Simulation summary

- HfC (space group Fm-3m), B trapped at a vacancy of C, B next to 6 Hf: r2SCAN (remark: not checked against measurements) binding energy of interstitial B to the vacancy (positive if they attract, without zero-point energy) 2.94 eV, binding energy of interstitial B to the vacancy (positive if they attract, with zero-point energy) 2.96 eV
- PtAl2 (space group Fm-3m), boron trapped by the aluminum vacancy, B next to 3 Pt and 3 Al: r2SCAN+rVV10 on rescaled r2SCAN geometries (remark: not checked against measurements; the lowest interstitial has a host atom off its site, which may take a high barrier to reach; in the undisturbed crystal it would dissolve less, bind to vacancies much more strongly and perhaps move faster) binding energy of interstitial B to the vacancy (positive if they attract, without zero-point energy) 1.04 eV, binding energy of interstitial B to the vacancy (positive if they attract, with zero-point energy from r2SCAN) 1.04 eV
- RuO2 (space group P4_2/mnm), boron trapped by the oxygen vacancy, B next to 4 O: RPBE on rescaled r2SCAN geometries (remark: not checked against measurements; run without spin, though r2SCAN would give the crystal moments) binding energy of interstitial B to the vacancy (positive if they attract, without zero-point energy) 0.12 eV, binding energy of interstitial B to the vacancy (positive if they attract, with zero-point energy from r2SCAN) 0.12 eV
- Pd2Si (space group P-62m), B trapped at a vacancy of Si, the lowest of the inequivalent Si sites, B next to 9 Pd: r2SCAN+rVV10 on rescaled r2SCAN geometries (remark: not checked against measurements; includes the vacancy's move to another kind of site) binding energy of interstitial B to the vacancy (positive if they attract, without zero-point energy) 1.74 eV, binding energy of interstitial B to the vacancy (positive if they attract, with zero-point energy from r2SCAN) 1.77 eV
- Ti2AlN (space group P6_3/mmc), boron trapped by the nitrogen vacancy, B next to 6 Ti: RPBE on rescaled r2SCAN geometries (remark: not checked against measurements) binding energy of interstitial B to the vacancy (positive if they attract, without zero-point energy) 2.84 eV, binding energy of interstitial B to the vacancy (positive if they attract, with zero-point energy from r2SCAN) 2.79 eV